DFT results

Within r2SCAN+rVV10, GdTe (Fm-3m) is found to have an unscreened Drude ħω_p of 4.31 eV, a lowest plasmon energy of 13.96 eV, a Q_LSP (−ε′/ε″) at 633 nm of 0.85, a solar-weighted absorptance of an optically thick sample of 47 %, a daylight transmission at 10 nm thickness of 73 % and an average interband ε₂ between 800 and 2500 nm of 17.

Within r²SCAN, FePt₆Cu (P4/mmm) is found to have a minimum Fe–Pt interatomic distance of 2.73 angstrom, a shortest Pt–Pt bond length of 2.73 angstrom and a minimum Pt–Cu interatomic distance of 2.74 angstrom.

AgHg₃As₂Cl₃ (C2/c) was studied in r2SCAN+rVV10, where its formation energy relative to the convex hull equals 0.0 meV per atom, its E_coh per atom equals 2.23 eV atom⁻¹, its ρ_calc equals 6.95 g/cm³ and its heat of formation with spin-orbit effects included equals -0.513 eV atom⁻¹.

PbFePuO₅ (C2/c) was studied in r2SCAN+U, where its average volume per atom equals 16 Å^3/atom.

Within r²SCAN, Pt₂Cu₂Au₃ (P1̄) is found to have an average Pt Bader charge of -0.24 e, an average Cu Bader charge of 0.41 e and an average Au Bader charge of -0.11 e.

VNiCuZn (P4mm) was studied in r²SCAN, where its ω_p equals 4.06 eV, its square root of the mean-square Fermi velocity equals 3.52 ×10⁵ m/s, its figure of merit ρ_0λ equals 11.6 ×10⁻¹⁶ Ω m², its plasma frequency along the direction where it is lowest equals 3.63 eV, its highest plasma frequency ω_p in any direction equals 4.26 eV and its resistivity × MFP along the best axis equals 11.1 ×10⁻¹⁶ Ω m².

Within r2SCAN+rVV10, C₈H₄ClNO₂ (Pna2₁) is found to have an electron density-of-states effective mass of 5.2 m_e, a 300 K effective density of conduction-band states N_C of 2.9e+20 per cm³, a splitting between the lowest and second-lowest conduction bands of 0.00 eV, a hole effective mass m_h* of 16 m_e, a valence band DOS mass of 18 m_e and a VB effective density of states at room temperature of 1.9e+21 per cm³.

Tl₃DyAs₂O₆ (P3̄m1) was studied in r²SCAN, where its in-plane (ab) electron effective mass equals 2.3 m_e and its m_e* along c equals 3.5 m_e.

Within r²SCAN, Ca₃Pa₂PuP₆ (C2/m) is found to have a ρλ along the worst axis of 62.0 ×10⁻¹⁶ Ω m² and a transport spin polarisation of 11 %.

RaMn₂O(PO₄)₂ (C2) was studied in HSE, where its calculated smallest direct gap equals 3.42 eV and its calculated E_gap with SO coupling equals 3.37 eV.

LaMg₄Cu (P6̄2m) was studied in r²SCAN, where its unscreened Drude ħω_p equals 3.26 eV, its lowest principal unscreened plasma frequency equals 2.32 eV, its lowest plasmon energy equals 11.25 eV, its Q_LSP (−ε′/ε″) at 633 nm equals 0.70, its solar-weighted absorptance of an optically thick sample equals 33 % and its daylight transmission at 10 nm thickness equals 28 %.

Within r2SCAN+rVV10, diindium triselenide (R3̄c) is found to have a colour parameter L* of 67, an a* of -3, a CIELAB yellow-blue coordinate b* of -5 and a C* of 6.

Na₂BeGeCl₆ (R3) was studied in r2SCAN+rVV10, where its electric field gradient V_zz at Be equals 0.97 ×10²¹ V/m², its electric field gradient asymmetry η at the beryllium nucleus equals 0.00, its magnitude of the Be quadrupole coupling constant equals 1.24 MHz, its highest nuclear quadrupole resonance frequency of beryllium equals 0.621 MHz, its electric field gradient V_zz at Ge equals -7.18 ×10²¹ V/m² and its electric field gradient asymmetry η at the germanium nucleus equals 0.00.

GdCrCl6 (C2) was studied in r2SCAN+U+rVV10 shifted to the HSE06 gap, where its n(0) equals 1.85, its high-frequency relative permittivity equals 3.41, its refractive index n (λ = 589 nm) equals 1.89, its zero-frequency electronic birefringence Δn(0) equals 0.045, its optical birefringence at 589 nm equals 0.050 and its reciprocal dispersive power equals 28.

Nd2ONCl (P3m1) was studied in r²SCAN, where its mean Nd Bader volume equals 18.7 Å^3, its mean O Bader volume equals 14.8 Å^3, its mean N Bader volume equals 18.1 Å^3 and its mean Cl Bader volume equals 29.0 Å^3.

Within r2SCAN+rVV10, LiBa₂AlS₄ (P2₁/m) is found to have a m_e* along c of 0.35 m_e, an effective mass of electrons normal to the (100) plane of 0.52 m_e and an effective mass of electrons along the crystallographic b axis of 0.86 m_e.

Within r²SCAN, Sc₇Mg₅ (Cm) is found to have a shortest Mg–Mg bond length of 3.18 angstrom and a shortest Sc–Sc bond length of 3.19 angstrom.

Within r²SCAN, Fe3Ni6Ga (P21/m) is found to have a mean Fe Bader volume of 10.6 Å^3, a mean Ni Bader volume of 11.5 Å^3 and a mean Ga Bader volume of 11.5 Å^3.

ordered Cs₀.₅Na₀.₅AgCl₂ (I222) was studied in r2SCAN+rVV10, where its electric field gradient V_zz at Cs equals 2.22 ×10²¹ V/m², its electric field gradient asymmetry η at the cesium nucleus equals 0.80, its magnitude of the Cs quadrupole coupling constant equals 0.184 MHz, its highest nuclear quadrupole resonance frequency of cesium equals 0.037 MHz, its electric field gradient V_zz at Na equals -0.21 ×10²¹ V/m² and its electric field gradient asymmetry η at the sodium nucleus equals 0.35.

Ba₄Fe₃S₆F₄ (Pnma) was studied in r²SCAN, where its barium 5p occupation number per atom equals 6.0, its barycentre of the filled part of the Ba 5p band referenced to the valence band edge E_v equals -11.67 eV, its iron 3d occupation number per atom equals 6.2, its barycentre of the filled part of the Fe 3d band referenced to the valence band edge E_v equals -3.53 eV, its sulfur 3p occupation number per atom equals 5.1 and its barycentre of the filled part of the S 3p band referenced to the valence band edge E_v equals -2.18 eV.

Within r2SCAN shifted to the HSE06 gap, AgTeO₃ (P2₁/m) is found to have a c-axis refractive index at 589 nm of 2.19, a b-axis refractive index at 589 nm of 2.28 and a refractive index at 589 nm normal to the bc plane of 2.29.

PbGa₂O₄ (Ama2) was studied in r²SCAN, where its hole effective mass along the b axis equals 1.2 m_e, its hole eff. mass (c direction) equals 3.6 m_e and its effective hole mass parallel to a equals 20 m_e.

Within r2SCAN+rVV10, Ba₃Cu₂Sb₄ (C2/m) is found to have a solar-weighted absorptance of an optically thick sample of 55 %, a daylight transmission at 10 nm thickness of 39 %, a width of the photon-energy range with hyperbolic dispersion of 0.00 eV and an average interband ε₂ between 800 and 2500 nm of 21.

Within r²SCAN, CaCuAlSi₂ (I4̄m2) is found to have an average interband ε₂ between 800 and 2500 nm of 13.